Ra2BiTaO6 (space group C2/m) was studied in DFT (r2SCAN), where its volume equals 16.3 Å³/atom.

Y6Fe (space group Pnma) was studied in DFT (r2SCAN), where its mean Bader basin volume (Y) equals 28.7 Å³ and its mean Bader basin volume (Fe) equals 39.1 Å³.

Mg3In3Sn (space group P6_3/m) was studied in DFT (r2SCAN), where its field gradient Vzz (Mg) equals -0.24 ×10²¹ V/m², its field gradient's asymmetry (Mg) equals 0.84, its quadrupole coupling size (Mg) equals 1.17 MHz, its highest NQR line (Mg) equals 0.318 MHz, its field gradient Vzz (In) equals -6.97 ×10²¹ V/m² and its field gradient's asymmetry (In) equals 0.15.

Within r2SCAN+U, Sr2FeTaO6 (space group P2_1/c) is found to have a density of 6.73 g/cm³.

Within DFT (r2SCAN), TaNbIr2Sn2 (space group Pm) is found to have a volume of 19.8 Å³/atom.

HgGeTe (space group P3m1) was studied in r2SCAN+rVV10, where its elastic constant (C11) equals 51.3 GPa, its elastic constant (C12) equals 3.6 GPa, its elastic constant (C13) equals 19.1 GPa, its elastic constant (C33) equals 30.3 GPa, its elastic constant (C44) equals 15.1 GPa and its elastic constant (C14) equals -12.1 GPa.

Within r2SCAN+rVV10, K3Na2SiP3 (space group Cmce) is found to have an energy above hull of 0.0 meV/atom, a cohesive energy of 2.84 eV/atom and a density of 2.08 g/cm³.

V3WRu2 (space group Cmmm) was studied in DFT (r2SCAN), where its bulk modulus equals 269 GPa.